Computed values

An O atom (bonded to 2 Ga and 2 Zn; 3.98 Å from the defect) at an O vacancy with two H 3.4 and 5.8 Å away (charge +2; as one H on metal and a hydroxyl; the missing O was bonded to 2 Ga and 1 Zn; the metals nearest to the vacant site are Ga at 1.7 Å, Ga at 2.0 Å, Zn at 2.2 Å, Ga at 3.3 Å and Zn at 3.4 Å) in Ga-Zn-O in the amorphous phase (Ga:Zn at. ratio 2:1) was studied in LAK on r2SCAN geometries (remark: such values missed their lab check; a learned potential made the glass; includes a lasting rearrangement of the glass), where its ¹⁷O quadrupole coupling constant (C_Q) equals -2.72 MHz.
An O atom (bonded to 3 Ga at 1.89 to 1.96 Å) (the higher in coupling of 2 such) in Ga-Zn-O in the amorphous phase (Ga:Zn at. ratio 5:1) (melt-quench model no. 4, without defects) was studied in r2SCAN (remark: such values missed their lab check; a learned potential made the glass), where its ¹⁷O quadrupole coupling constant (C_Q) equals 5.49 MHz and its asymmetry ηQ of the quadrupole coupling tensor equals 0.59.
An O atom (bonded to 1 In and 2 Ga; 3.91 Å from the defect) at interstitial H (charge +1; as a hydroxyl; nearest metals Ga at 2.5 Å, Ga at 2.6 Å, In at 2.7 Å, Ga at 3.2 Å and Ga at 3.4 Å) in amorphous In-Ga oxide (In:Ga = 1:5) was studied in r2SCAN (remark: such values missed their lab check; a learned potential made the glass; includes a lasting rearrangement of the glass), where its ¹⁷O quadrupole coupling constant (C_Q) equals 4.58 MHz and its asymmetry ηQ of the quadrupole coupling tensor equals 0.37.
Within r2SCAN, an O atom (bonded to 1 Ga and 2 Zn; 3.86 Å from the defect) at interstitial H (charge -1; as a hydroxyl; nearest metals Zn at 2.6 Å, Ga at 2.6 Å, Zn at 2.7 Å, Zn at 2.8 Å and Ga at 2.9 Å) in Ga-Zn-O in the amorphous phase (Ga:Zn at. ratio 1:1) (remark: such values missed their lab check; a learned potential made the glass; metals trap two of the electrons) is found to have a ¹⁷O quadrupole coupling constant (C_Q) of 5.08 MHz and an asymmetry ηQ of the quadrupole coupling tensor of 0.39.
An O atom (bonded to 3 In and 1 Ga; 3.77 Å from the defect) at an O vacancy holding one H (charge +1; as H on metal; the missing O was bonded to 2 In and 1 Ga; nearest metals In at 1.9 Å, Ga at 2.0 Å, In at 2.5 Å, In at 3.4 Å and In at 3.4 Å) in amorphous In-Ga oxide (In:Ga = 2:1) was studied in LAK on r2SCAN geometries (remark: such values missed their lab check; a learned potential made the glass), where its ¹⁷O quadrupole coupling constant (C_Q) equals -1.98 MHz.
Within LAK on r2SCAN geometries, an O atom (bonded to 3 Ga; 3.71 Å from the defect) at an O vacancy (charge +2; the missing O was bonded to 3 In and 1 Ga; nearest metals In at 2.4 Å, In at 2.5 Å, In at 2.5 Å, Ga at 2.5 Å and Ga at 3.2 Å) in amorphous phase of In-Ga-Zn-O with 1:4:1 cation stoichiometry (remark: such values missed their lab check; a learned potential made the glass; includes a lasting rearrangement of the glass; the sign means little, as η is near 1) is found to have a ¹⁷O quadrupole coupling constant (C_Q) of -4.16 MHz.
Within HSE06 on r2SCAN geometries, an O atom (bonded to 2 In and 2 Zn; 3.39 Å from the defect) at an O vacancy holding two H (charge 0; as two H on metals; the missing O was bonded to 2 In, 1 Ga and 1 Zn; nearest metals Zn at 2.1 Å, Ga at 2.1 Å, In at 2.2 Å, In at 2.3 Å and In at 3.4 Å) in amorphous In-Ga-Zn oxide (In:Ga:Zn = 5:1:3) (remark: such values missed their lab check; a learned potential made the glass) is found to have a ¹⁷O quadrupole coupling constant (C_Q) of -2.10 MHz.
Within LAK on r2SCAN geometries, an O atom (bonded to 2 In and 1 Zn; 3.94 Å from the defect) at an O vacancy (charge +2; the missing O was bonded to 1 In, 2 Ga and 1 Zn; nearest metals Zn at 2.2 Å, Ga at 2.3 Å, Ga at 2.4 Å, In at 2.5 Å and Zn at 3.4 Å) in amorphous phase of In-Ga-Zn-O with 3:1:2 cation stoichiometry (remark: such values missed their lab check; a learned potential made the glass) is found to have a ¹⁷O quadrupole coupling constant (C_Q) of 3.82 MHz.
Within LAK on r2SCAN geometries, an O atom (bonded to 1 In and 2 Ga; 3.61 Å from the defect) at interstitial H (charge -1; as a hydroxyl; nearest metals Ga at 2.4 Å, Zn at 2.6 Å, In at 2.8 Å, Ga at 3.0 Å and Ga at 3.1 Å) in amorphous phase of In-Ga-Zn-O with 2:3:1 cation stoichiometry (remark: such values missed their lab check; a learned potential made the glass; metals trap two of the electrons, and in HSE06 such forms are almost never as stable as charge +1; includes a lasting rearrangement of the glass) is found to have a ¹⁷O quadrupole coupling constant (C_Q) of 4.11 MHz.
Within r2SCAN, an O atom (bonded to 4 Zn; 3.59 Å from the defect) at an O vacancy (charge +2; the missing O was bonded to 2 In and 2 Zn; nearest metals In at 2.4 Å, In at 2.5 Å, Zn at 2.5 Å, Zn at 2.9 Å and Zn at 2.9 Å) in In-Zn-O in the amorphous phase (In:Zn at. ratio 1:3) (remark: such values missed their lab check; a learned potential made the glass) is found to have a ¹⁷O quadrupole coupling constant (C_Q) of 1.65 MHz and an asymmetry ηQ of the quadrupole coupling tensor of 0.79.
An O atom (bonded to 4 Zn at 1.96 to 2.01 Å) in Ga-Zn-O in the amorphous phase (Ga:Zn at. ratio 1:5) (melt-quench model no. 6, without defects) was studied in r2SCAN (remark: such values missed their lab check; a learned potential made the glass), where its ¹⁷O quadrupole coupling constant (C_Q) equals 2.02 MHz and its asymmetry ηQ of the quadrupole coupling tensor equals 0.42.
Within r2SCAN, an O atom (bonded to 2 In and 1 Ga; 3.75 Å from the defect) at an O vacancy (charge +2; the missing O was bonded to 1 In and 2 Ga; nearest metals Ga at 2.4 Å, In at 2.5 Å, Ga at 2.5 Å, In at 3.1 Å and Ga at 3.6 Å) in amorphous In-Ga oxide (In:Ga = 1:2) (remark: such values missed their lab check; a learned potential made the glass; includes a lasting rearrangement of the glass) is found to have a ¹⁷O quadrupole coupling constant (C_Q) of 5.39 MHz and an asymmetry ηQ of the quadrupole coupling tensor of 0.79.
Within r2SCAN, an O atom (bonded to 1 Ga and 2 Zn; 2.69 Å from the defect) at interstitial H (charge -1; as H on metal; nearest metals Zn at 1.6 Å, Zn at 1.6 Å, Ga at 3.0 Å, Zn at 3.5 Å and Zn at 3.6 Å) in Ga-Zn-O in the amorphous phase (Ga:Zn at. ratio 1:2) (remark: such values missed their lab check; a learned potential made the glass; usually not the lowest form at this charge; includes a lasting rearrangement of the glass) is found to have a ¹⁷O quadrupole coupling constant (C_Q) of 4.83 MHz and an asymmetry ηQ of the quadrupole coupling tensor of 0.18.
An O atom (bonded to 2 In and 1 Ga; 2.24 Å from the defect) at an O vacancy holding one H (charge +1; as H on metal; the missing O was bonded to 3 In and 1 Ga; nearest metals In at 2.0 Å, In at 2.1 Å, Ga at 2.1 Å, In at 2.7 Å and Ga at 3.7 Å) in In-Ga-O in the amorphous phase (In:Ga at. ratio 3:1) was studied in HSE06 on r2SCAN geometries (remark: such values missed their lab check; a learned potential made the glass), where its ¹⁷O quadrupole coupling constant (C_Q) equals 6.66 MHz.
An O atom (bonded to 2 Ga and 1 Zn; 2.03 Å from the defect) at an O vacancy with one H 3.1 Å away (charge -1; as H on metal; the missing O was bonded to 2 Ga and 1 Zn; the metals nearest to the vacant site are In at 1.8 Å, Zn at 2.1 Å, Ga at 2.7 Å, In at 3.0 Å and Ga at 3.1 Å) in amorphous phase of In-Ga-Zn-O with 1:1:2 cation stoichiometry was studied in LAK on r2SCAN geometries (remark: such values missed their lab check; a learned potential made the glass; it may ionize in a larger cell; metals trap two of the electrons, and in HSE06 such forms are almost never as stable as charge +1), where its ¹⁷O quadrupole coupling constant (C_Q) equals 3.85 MHz.
Within HSE06 on r2SCAN geometries, an O atom (bonded to 2 In and 2 Zn at 1.99 to 2.22 Å) in In-Zn-O in the amorphous phase (In:Zn at. ratio 1:2) (melt-quench model no. 5, without defects) (remark: such values missed their lab check; a learned potential made the glass) is found to have a ¹⁷O quadrupole coupling constant (C_Q) of 2.66 MHz.
An O atom (bonded to 3 In and 1 Zn at 2.02 to 2.26 Å) in amorphous In-Ga-Zn oxide (In:Ga:Zn = 3:2:1) (defect-free, quenched sample 7) was studied in r2SCAN (remark: such values missed their lab check; a learned potential made the glass), where its ¹⁷O quadrupole coupling constant (C_Q) equals 2.70 MHz and its asymmetry ηQ of the quadrupole coupling tensor equals 0.87.
Within HSE06 on r2SCAN geometries, an O atom (bonded to 3 In and 1 Zn at 2.11 to 2.20 Å) in amorphous phase of In-Ga-Zn-O with 1:2:1 cation stoichiometry (melt-quench model no. 8, without defects) (remark: such values missed their lab check; a learned potential made the glass) is found to have a ¹⁷O quadrupole coupling constant (C_Q) of -2.00 MHz.
An O atom (bonded to 3 Ga; 2.56 Å from the defect) at an O vacancy (charge 0; the missing O was bonded to 3 Ga; nearest metals Ga at 1.7 Å, Ga at 1.7 Å, Ga at 2.1 Å, Ga at 3.1 Å and Ga at 3.2 Å) in amorphous-phase Ga2O3 was studied in HSE06 on r2SCAN geometries (remark: such values missed their lab check; a learned potential made the glass), where its ¹⁷O quadrupole coupling constant (C_Q) equals 5.64 MHz.
Within HSE06 on r2SCAN geometries, an O atom (bonded to 2 Ga and 1 Zn; 3.00 Å from the defect) at an O vacancy with one H 2.6 Å away (charge -1; as H on metal; the missing O was bonded to 1 Ga and 3 Zn; the metals nearest to the vacant site are Ga at 1.5 Å, Zn at 1.7 Å, Zn at 1.8 Å, Zn at 3.0 Å and Ga at 3.3 Å) in amorphous phase of In-Ga-Zn-O with 1:3:2 cation stoichiometry (remark: such values missed their lab check; a learned potential made the glass; metals trap two of the electrons, and in HSE06 such forms are almost never as stable as charge +1) is found to have a ¹⁷O quadrupole coupling constant (C_Q) of 2.97 MHz.
Within HSE06 on r2SCAN geometries, an O atom (bonded to 1 Ga and 3 Zn; 3.02 Å from the defect) at interstitial H (charge +1; as a hydroxyl; nearest metals Ga at 2.4 Å, Ga at 2.5 Å, Zn at 2.6 Å, Zn at 2.7 Å and Ga at 2.9 Å) in amorphous phase of In-Ga-Zn-O with 1:3:6 cation stoichiometry (remark: such values missed their lab check; a learned potential made the glass) is found to have a ¹⁷O quadrupole coupling constant (C_Q) of -3.57 MHz.
Within HSE06 on r2SCAN geometries, an O atom (bonded to 2 In and 2 Zn; 3.91 Å from the defect) at interstitial H (charge -1; as a hydroxyl; nearest metals In at 2.2 Å, In at 2.5 Å, Zn at 2.5 Å, In at 2.9 Å and Zn at 3.2 Å) in In-Zn-O in the amorphous phase (In:Zn at. ratio 2:1) (remark: such values missed their lab check; a learned potential made the glass; it may ionize in a larger cell; metals trap two of the electrons, and in HSE06 such forms are almost never as stable as charge +1) is found to have a ¹⁷O quadrupole coupling constant (C_Q) of -1.22 MHz.
Within LAK on r2SCAN geometries, an O atom (bonded to 3 In and 1 Ga; 3.24 Å from the defect) at an O vacancy holding one H (charge -1; as H on metal; the missing O was bonded to 2 In and 2 Ga; nearest metals Ga at 1.9 Å, In at 2.1 Å, In at 2.2 Å, Ga at 2.3 Å and Ga at 3.6 Å) in amorphous In-Ga oxide (In:Ga = 1:1) (remark: such values missed their lab check; a learned potential made the glass; metals trap two of the electrons, and in HSE06 such forms are almost never as stable as charge +1) is found to have a ¹⁷O quadrupole coupling constant (C_Q) of -3.71 MHz.
Within r2SCAN, an O atom (bonded to 4 In at 2.06 to 2.32 Å) in In-Zn-O in the amorphous phase (In:Zn at. ratio 5:1) (melt-quench model no. 4, without defects) (remark: such values missed their lab check; a learned potential made the glass) is found to have a ¹⁷O quadrupole coupling constant (C_Q) of -1.97 MHz and an asymmetry ηQ of the quadrupole coupling tensor of 0.56.
An O atom (bonded to 2 In and 2 Zn; to 2 In and 1 Zn without the defect; 2.70 Å from the defect) at an O vacancy with one H 2.2 Å away (charge -1; as H on metal; the missing O was bonded to 2 In and 1 Zn; the metals nearest to the vacant site are Zn at 1.7 Å, In at 1.7 Å, In at 1.9 Å, Zn at 3.1 Å and Zn at 3.5 Å) in In-Zn-O in the amorphous phase (In:Zn at. ratio 1:1) was studied in r2SCAN (remark: such values missed their lab check; a learned potential made the glass; it may ionize in a larger cell; metals trap two of the electrons, and in HSE06 such forms are almost never as stable as charge +1), where its ¹⁷O quadrupole coupling constant (C_Q) equals -3.04 MHz and its asymmetry ηQ of the quadrupole coupling tensor equals 0.79.
Within HSE06 on r2SCAN geometries, an O atom (bonded to 2 In and 1 Ga; 3.72 Å from the defect) at an O vacancy holding two H (charge 0; as two H on metals; the missing O was bonded to 3 In and 1 Zn; nearest metals In at 2.1 Å, In at 2.1 Å, Zn at 2.3 Å, In at 2.5 Å and Zn at 2.9 Å) in amorphous In-Ga-Zn oxide (In:Ga:Zn = 3:1:1) (remark: such values missed their lab check; a learned potential made the glass) is found to have a ¹⁷O quadrupole coupling constant (C_Q) of 6.29 MHz.
Within LAK on r2SCAN geometries, an O atom (bonded to 3 In; 3.03 Å from the defect) at an O vacancy (charge 0; the missing O was bonded to 4 In; nearest metals In at 1.9 Å, In at 2.2 Å, In at 2.3 Å, In at 2.7 Å and In at 3.9 Å) in amorphous phase of In-Ga-Zn-O with 4:1:1 cation stoichiometry (remark: such values missed their lab check; a learned potential made the glass) is found to have a ¹⁷O quadrupole coupling constant (C_Q) of 4.86 MHz.
An O atom (bonded to 3 In; 4.00 Å from the defect) at an O vacancy with one H 3.3 Å away (charge -1; as H on metal; the missing O was bonded to 2 Ga and 1 Zn; the metals nearest to the vacant site are Ga at 1.6 Å, In at 2.0 Å, Ga at 2.2 Å, Zn at 3.3 Å and In at 3.7 Å) in amorphous phase of In-Ga-Zn-O with 10:1:1 cation stoichiometry was studied in r2SCAN (remark: such values missed their lab check; a learned potential made the glass; it may ionize in a larger cell; metals trap two of the electrons, and in HSE06 such forms are almost never as stable as charge +1; includes a lasting rearrangement of the glass), where its ¹⁷O quadrupole coupling constant (C_Q) equals 4.73 MHz and its asymmetry ηQ of the quadrupole coupling tensor equals 0.61.
Within HSE06 on r2SCAN geometries, an O atom (bonded to 2 In and 2 Ga; to 2 In and 1 Ga without the defect; 3.34 Å from the defect) at interstitial H (charge +1; as a hydroxyl; nearest metals Ga at 2.4 Å, Ga at 2.6 Å, In at 2.8 Å, In at 3.1 Å and Zn at 3.3 Å) in a-InGaZnO4 (low density, 5.24 g/cc) (remark: such values missed their lab check; a learned potential made the glass; includes a lasting rearrangement of the glass) is found to have a ¹⁷O quadrupole coupling constant (C_Q) of 3.18 MHz.
An O atom (bonded to 2 Ga and 1 Zn at 1.82 to 1.94 Å) in amorphous phase of In-Ga-Zn-O with 2:1:3 cation stoichiometry (melt-quench model no. 3, without defects) was studied in HSE06 on r2SCAN geometries (remark: such values missed their lab check; a learned potential made the glass), where its ¹⁷O quadrupole coupling constant (C_Q) equals 5.37 MHz.